- CaTiO₃ [R-3, No. 148], F_O, sublattice concentration 1/24: r²SCAN+D3(BJ)-ATM cell spin magnetic moment 1 μ_B, highest spin magnetic moment among all atomic sites 0.489 μ_B
- Pb₄SnSe₅ [C2/m, No. 12]: PET-MAD-S 1.6 (machine-learned potential) formation energy from the elements -0.63 eV per atom
- Cd₂AlBiO₆ [R3, No. 146], V_Cd[0] (site 1 of 2), supercell size: 40 atoms: r2SCAN meta-GGA average nearest-neighbor outward relaxation at the defect site 0.065 Å, maximum host-atom displacement Δr_max 0.166 Å
- Pd2CuAl3 [P-3m1]: r2SCAN meta-GGA a-axis lattice constant 4.270 Å, c 5.242 Å, crystal density 7.168 g/cm3, mean nearest-neighbor separation 2.596 Å, shortest interatomic contact 2.588 Å
- MoTlOI4 [C2], sheet, 3 layers: HSE06 hybrid DFT (remark: not the ground state) net magnetic moment μ 0.14 μ_B/atom
- Ag₅CuAl₄ [Pm, No. 6], Mg_Ag (site 4 of 5), sublattice concentration 1/20: DFT (PBEsol) N(E) within ~0.4 eV of E_F 0.261 states/eV per atom
- In3Ga5Se8 [P3m1], Pb substituting for Ga (site 4 of 5), 1 in 15: HSE06+D3(BJ) (remark: doubtful) calculated widest DOS gap near the Fermi level E_F 0.316 eV, cell spin magnetic moment 1 μ_B
- K₂H₆CoP₂O₈ [C2/m, No. 12], N_O (2-fold site), sublattice concentration 1/16: DFT (PBEsol) cell spin magnetic moment 5 μ_B, highest spin magnetic moment among all atomic sites 2.640 μ_B
- PbGe₂F₆(010) surface [C2/m, No. 12], 13.9-Å-thick slab: r2SCAN meta-GGA mean nearest-neighbor separation 1.926 Å, geometric slab thickness excluding atomic radii 11.67 Å, shortest interatomic contact 1.846 Å
- MnNi4Si4Ge2 [C2]: r2SCAN meta-GGA N(E) within ~0.4 eV of E_F 0.351 states/eV per atom, spin polarization near the Fermi level -10.67 %, highest spin magnetic moment among all atomic sites 4.089 μ_B, energy of mixing ΔE_mix (reference states: MnNi₄Ge₆ and MnNi₄Si₆, both in space group I-42m) 5.162 meV/atom
- In₂GaP₃ [C2/m, No. 12]: r²SCAN+D4+SOC N(E) within ~0.4 eV of E_F 0.462 states/eV per atom
- IrRu₃O₈ [Immm, No. 71]: PBEsol+DMFT largest local d moment surviving at long times in the paramagnet 0.956 μ_B, largest instantaneous d-shell magnetic moment 1.797 μ_B, quasiparticle mass enhancement factor m*/m_b 1.863
- ZnFePO₅ [P-1, No. 2], V_O[0] (site 4 of 5), 32 atoms per supercell, pure elements as reference: GAM (remark: doubtful: it includes the strain energy of another functional's geometry) formation energy E_f 3.72 eV
- ScAgGa [P6₃/mmc, No. 194], Hf_Sc, sublattice concentration 1/12: r²SCAN+SOC (remark: doubtful: it includes the strain energy of another functional's geometry) ΔE_sub 0.67 eV
- Pb₆CdTe₇ [I4/mmm, No. 139]: r2SCAN meta-GGA calculated widest DOS gap near the Fermi level E_F 0.644 eV, calculated energy gap between occupied and unoccupied states 0.644 eV
- Pd3Sn [I4/mmm]: SOGGA N(E) within ~0.2 eV of E_F 0.355 states/eV per atom, average Fermi velocity 7.753 10⁵ m/s
- Li₁₇CoO₁₈ [R3m, No. 160], dopants on mutually distant sites: AK13 cell spin magnetic moment 1.999 μ_B, highest spin magnetic moment among all atomic sites 0.492 μ_B
- ZrNi2In5 [I4/mmm], (100) surface, 6.5 Å film: HSE06 hybrid DFT work function φ 4.25 eV
- ilmenite-type ZnTiO₃ [R-3, No. 148]: PET-MAD-S 1.6+D3(BJ) (machine-learned potential) compression modulus 187 GPa
- Sc₃HfPd₄(11-20) surface [R-3m, No. 166], 11.6-Å-thick slab: HISS work function φ 3.60 eV
- NaBaHgBi(110) surface [F-43m, No. 216], 14.1-Å-thick slab: mBEEF ionisation energy 3.56 eV
- 4H-Ge [P63/mmc], (10-11) surface, 7.6 Å film, hydrogen-capped: WC ionisation energy 4.46 eV
- ordered AlAs₀.₂₅Sb₀.₇₅(11-20) surface [P3m1, No. 156], 6.4-Å-thick slab: HSE06 hybrid DFT mean nearest-neighbor separation 2.566 Å, geometric slab thickness excluding atomic radii 4.851 Å, shortest interatomic contact 2.407 Å
- Ti₇VSi₈ [Pmmm, No. 47], Hf_Ti (site 5 of 5), x_Hf = 14.3%: vdW-DF2 N(E) within ~0.4 eV of E_F 0.624 states/eV per atom
- Ni₆SnTe₂(100) surface [I4mm, No. 107], 7.5-Å-thick slab: DFT (PBEsol) specific surface energy 1.30 J m-2
- UPd₂S₄ [C2/c, No. 15]: PBEsol+SOC (remark: doubtful: the moment doesn't fit the electron count, so bands are partly filled on this k-mesh) calculated widest DOS gap near the Fermi level E_F 0.364 eV, calculated energy gap between occupied and unoccupied states 0.000 eV
- ordered CdS₀.₅Te₀.₂₅Se₀.₂₅ [I-4, No. 82]: DFT-LDA V/N 26.6 A^3/atom
- ordered PtS₀.₂₅Se₁.₇₅ [P3m1, No. 156]: rVV10 N(E) within ~0.4 eV of E_F 0.273 states/eV per atom
- CrPd2O6, sheet: r2SCAN meta-GGA a-axis lattice constant 2.982 Å, lattice parameter b 15.60 Å, z_max − z_min of the atomic positions 1.982 Å
- Ta₄WCr [P4/mmm, No. 123], V_Cr[0], 24 atoms per supercell, pure elements as reference: HSE06 hybrid DFT (remark: doubtful: it includes the strain energy of another functional's geometry) formation energy E_f 1.57 eV
- 1T-NbSe₂, Sc_Nb, x_Sc = 25%: GFN1-xTB (tight binding) (remark: doubtful: it relaxed to a cell whose proportions differ from the given one's by over 8%) N(E) within ~0.4 eV of E_F 1.282 states/eV per atom
- NbS₂, P_S in a sheet, sublattice concentration 1/24: r2SCAN meta-GGA N(E) within ~0.4 eV of E_F 0.344 states/eV per atom